Compound  Space group  Functional  Remark  Energy of mixing from InSeO3F and TlSeO3F in the P21/m structure [meV/atom]
TlInSe₂O₆F₂  Pm  hybrid DFT (HSE06)  doubtful: the cell and its end members may not have kept one structure  6.539